Calculated properties

F6Na2RbSb in R3, rhombohedral was studied in HSE, where its computed lowest direct bandgap equals 6.03 eV, its computed band-gap energy (incl. SOC) equals 5.92 eV and its computed minimum vertical band gap in the presence of SOC equals 5.99 eV. Within HSE, Br3H2INp2 in P3m1, trigonal is found to have a computed lowest direct bandgap of 3.21 eV. Within HSE, Sr2Pa2O5Se2 in I4/mmm is found to have a computed lowest direct bandgap of 3.24 eV, a computed band-gap energy (incl. SOC) of 2.78 eV and a computed minimum vertical band gap in the presence of SOC of 2.98 eV. Within HSE, H6K2S6Sn in R-3, rhombohedral is found to have a computed lowest direct bandgap of 3.21 eV, a computed band-gap energy (incl. SOC) of 3.13 eV and a computed minimum vertical band gap in the presence of SOC of 3.20 eV. K6MgO4 in P6_3mc, hexagonal was studied in GW (G0W0 from r²SCAN), where its computed lowest direct bandgap equals 3.99 eV, its quasiparticle residue at the top of the valence band equals 0.74 and its quasiparticle renormalization factor Z at the CBM equals 0.84. CuSeF6 in P-1 was studied in HSE, where its computed lowest direct bandgap equals 3.23 eV. Ba3O9Ta2Ti in P-1, triclinic was studied in HSE, where its computed lowest direct bandgap equals 0.66 eV. O4Se3Sr4 in Pm, monoclinic was studied in HSE, where its computed lowest direct bandgap equals 3.39 eV and its computed band-gap energy (incl. SOC) equals 3.32 eV.